First-principles data

## Ba4PbSn3O12 in Im-3m, #229
r2SCAN+SOC results
theoretical largest eigenvalue gap in the neighborhood of the Fermi level: 0.685 eV
theoretical E_gap (HOMO-LUMO): 0.672 eV

## cubic zirconium pyrovanadate in Pa-3, #205
DFT-HSE06 results
theoretical largest eigenvalue gap in the neighborhood of the Fermi level: 4.136 eV
theoretical E_gap (HOMO-LUMO): 4.136 eV
measured: optical gap = 2.05 eV (ceramic, 298 K, UV-vis absorption)

## AlBAs2 in P1
DSH results
theoretical largest eigenvalue gap in the neighborhood of the Fermi level: 1.415 eV
theoretical E_gap (HOMO-LUMO): 1.415 eV

## Ti3SeO8 in P1, #1
ωB97X results
theoretical largest eigenvalue gap in the neighborhood of the Fermi level: 8.957 eV
theoretical E_gap (HOMO-LUMO): 8.957 eV

## AlSeO4F in P-1, #2, neutral native F interstitial (F(i)), 28 atoms per supercell
DFT (LDA) results
remark: doubtful
theoretical largest eigenvalue gap in the neighborhood of the Fermi level: 2.714 eV

## ZnN6 in C2, Bi substituting for Zn, 1 in 6
RS-DDH results
remark: doubtful
theoretical largest eigenvalue gap in the neighborhood of the Fermi level: 3.122 eV

## ordered Hg0.5Zn0.5Se0.25Te0.75 in P-4m2, #115, Cl incorporated on the Te sublattice (Cl(Te)) (next to 2 Hg and 2 Zn), 1 of 12 replaced
DFT-HSE06 results
theoretical largest eigenvalue gap in the neighborhood of the Fermi level: 0.552 eV
theoretical E_gap (HOMO-LUMO): 0.000 eV

## Ga6P3As2Sb in Pmm2, #25
DSH results
theoretical largest eigenvalue gap in the neighborhood of the Fermi level: 1.456 eV
theoretical E_gap (HOMO-LUMO): 1.456 eV